{"compound": "amorphous SiO2 surface model (OH coverage = 4.1 nm⁻²)", "system": "band of the wag of CH2 bonded to C and N (mixed with the umbrella of CH3 bonded to C; 2 modes per cell) at the reacting site before the step O-H* + (O)2Hf(NEtMe)2* → (O)3Hf(NEtMe)* + HNEtMe (earlier: Hf(NEtMe)4 binds at O-H and loses NEtMe as HNEtMe, then the grafted group loses NEtMe as HNEtMe to another O-H), 1.5 nm² cell", "method": "DFT-PBEsol", "remark": "not checked against measurements; one small patch, and a learned potential made the glass; rough, from few k-points", "infrared band strength per cell, summed over the two in-plane axes [km/mol]": 64}
{"compound": "β-Si3N4(0001) with 6.0 OH and 6.0 NH per nm²", "system": "band of the antisymmetric Hf-Cl stretch of Cl bonded to Hf (2 modes per cell) at the reacting site after the step O-H* + HfCl4 → O-HfCl3* + HCl, 1.5 nm² cell", "method": "r²SCAN+rVV10", "remark": "not checked against measurements; the product may have lower forms; less sure, as it couples to atoms that were held", "IR intensity per cell from the dynamic dipole normal to the surface [km/mol]": 14}
{"compound": "pristine Ru(0001)", "system": "band of the antisymmetric N-C stretch of CH3 bonded to N (mixed with the rock of CH3 bonded to N; the 3rd highest in wavenumber of 3 such; 2 modes per cell) at the reacting site after the step Ti(NMe2)4 → Ti(NMe2)3* + NMe2*, 1.0 nm² cell", "method": "r²SCAN+rVV10", "remark": "not checked against measurements; the product may have lower forms", "IR intensity per cell from the dynamic dipole normal to the surface [km/mol]": 0.3}
{"compound": "dimerized Ge(100)-(2×1) slab with one Ge–OH and one Ge–H bond per dimer (all Ge–OH on the same side of the row)", "system": "band of the umbrella of CH3 bonded to N (3 modes per cell) at the reacting site after the step O-H* + Hf(NEtMe)4 → O-Hf(NEtMe)3* + HNEtMe, 1.3 nm² cell", "method": "rev-vdW-DF2", "remark": "not checked against measurements; the product may have lower forms", "IR intensity per cell from the dynamic dipole normal to the surface [km/mol]": 0.3}
{"compound": "pristine Mo(110)", "system": "band of the Mo-C stretch of C bonded to three Mo and O (one mode per cell) at the reacting site after the step Ru(dmbd)(CO)3 → Ru(dmbd)(CO)2* + CO* (dmbd = 2,3-dimethylbutadiene), 1.1 nm² cell", "method": "r²SCAN+rVV10", "remark": "not checked against measurements; the product may have lower forms", "IR intensity per cell from the dynamic dipole normal to the surface [km/mol]": 0.2}
{"compound": "amorphous InGaZnO4 with 6.9 OH per nm²", "system": "band of the antisymmetric Mo-O stretch of O bonded to Mo (one mode per cell) at the reacting site after the step O-H* + MoO2Cl2 → O-MoO2Cl* + HCl, 1.2 nm² cell", "method": "r²SCAN+rVV10", "remark": "not checked against measurements; one small patch, and a learned potential made the glass; the product may have lower forms", "IR intensity per cell from the dynamic dipole normal to the surface [km/mol]": 37}
{"compound": "bare Ir(111)", "system": "band of the bend of IrH bonded to 9 Ir and Si (the lower in wavenumber of 2 such; one mode per cell) at the reacting site after the step SiH3* → SiH2* + H* (earlier: SiH4 dissociates at its bond to H), 1.0 nm² cell", "method": "r²SCAN+rVV10", "remark": "not checked against measurements; one H had left the Si atom beforehand, which the equation doesn't show; the product may have lower forms", "IR intensity per cell from the dynamic dipole normal to the surface [km/mol]": 0.0}
{"compound": "pristine Rh(111)", "system": "band of the bend of CH bonded to two C and Ru (mixed with the C-C stretch of CH bonded to two C and Ru; the 3rd highest in wavenumber of 6 such; 2 modes per cell) at the reacting site after the step RuCp2 → Ru(C5H5)* + C5H5*, 1.0 nm² cell", "method": "DFT-PBEsol", "remark": "not checked against measurements; the product may have lower forms", "IR intensity per cell from the dynamic dipole normal to the surface [km/mol]": 0.8}
{"compound": "GaAs(110) slab with a single H adsorbed on every top-layer As and a single OH on every top-layer Ga", "system": "band of the bend of OH bonded to Ga (the higher in wavenumber of 2 such; 2 modes per cell) at the reacting site after the step O-H* + MoO2Cl2 → O-MoO2Cl* + HCl, 1.4 nm² cell", "method": "DFT-PBEsol", "remark": "not checked against measurements; the product may have lower forms", "IR intensity per cell from the dynamic dipole normal to the surface [km/mol]": 15}
{"compound": "pristine Al(111)", "system": "band of the antisymmetric N-C stretch of CH3 bonded to N (mixed with the rock of CH3 bonded to N; the higher in wavenumber of 2 such; 4 modes per cell) at the reacting site after the step Hf(NMe2)4 → Hf(NMe2)3* + NMe2*, 1.1 nm² cell", "method": "rev-vdW-DF2", "remark": "not checked against measurements; the product may have lower forms", "IR intensity per cell from the dynamic dipole normal to the surface [km/mol]": 3.6}
{"compound": "otherwise hydrogen-terminated Si(110) surface", "system": "band of the antisymmetric deformation of CH3 bonded to Si (2 modes per cell) at the reacting site before the step SiH2CH3* → SiH* + CH4(g) (at two bonded surface atoms (Si-SiH2CH3 and Si-H)), 1.3 nm² cell", "method": "DFT-PBEsol", "remark": "not checked against measurements", "IR intensity per cell from the dynamic dipole normal to the surface [km/mol]": 1.1}
{"compound": "hydroxylated hexagonal La2O3(0001), with 10.0 OH per nm²", "system": "band of the O-H stretch of OH bonded to three La (the lower in wavenumber of 2 such; one mode per cell) at the reacting site before the step O-H* + MoO2Cl2 → O-MoO2Cl* + HCl, 1.2 nm² cell", "method": "rev-vdW-DF2", "remark": "not checked against measurements; one of several forms of this termination", "IR intensity per cell from the dynamic dipole normal to the surface [km/mol]": 5.0}
{"compound": "bare InAs(110)", "system": "band of the As-Si stretch of Si bonded to As and three C (one mode per cell) at the reacting site after the step SiMe3(NMe2) → SiMe3* + NMe2*, 1.6 nm² cell", "method": "DFT-PBEsol", "remark": "not checked against measurements; the product may have lower forms", "IR intensity per cell from the dynamic dipole normal to the surface [km/mol]": 5.4}
{"compound": "clean Si0.25Ge0.75(001)-2×1", "system": "band of the bend of SiH bonded to two Cl and Si (the higher in wavenumber of 2 such; one mode per cell) at the reacting site after the step SiH2Cl2(g) → SiHCl2* + H* (at the two atoms of one dimer (bare Si and bare Si)), 2.5 nm² cell", "method": "DFT-PBEsol", "remark": "not checked against measurements; the product may have lower forms", "IR intensity per cell from the dynamic dipole normal to the surface [km/mol]": 0.2}
{"compound": "surface-hydroxylated α-Al2O3(0001) with bridge-bonded OH at an areal density of 15.3 nm⁻²", "system": "band of the bend of CH bonded to two C and Ru (mixed with the C-C stretch of CH bonded to two C and Ru; the 3rd highest in wavenumber of 5 such; 2 modes per cell) at the reacting site after the step O-H* + RuCp2 → O-Ru(C5H5)* + CpH, 1.4 nm² cell", "method": "DFT-PBEsol", "remark": "not checked against measurements; the product may have lower forms; rough, from few k-points", "infrared band strength per cell, summed over the two in-plane axes [km/mol]": 41}
{"compound": "(001) facet of monoclinic HfO2 hydroxylated to 7.6 bridging OH sites per nm²", "system": "band of the bend of OH bonded to two Hf and Mo (the lower in wavenumber of 2 such; one mode per cell) at the reacting site before the step O-H* + O-MoO2Cl* → (O)2MoO2* + HCl (earlier: MoO2Cl2 binds at O-H and loses Cl as HCl), 1.1 nm² cell", "method": "DFT-PBEsol", "remark": "not checked against measurements; less sure, as it couples to atoms that were held; rough, from few k-points", "infrared band strength per cell, summed over the two in-plane axes [km/mol]": 410}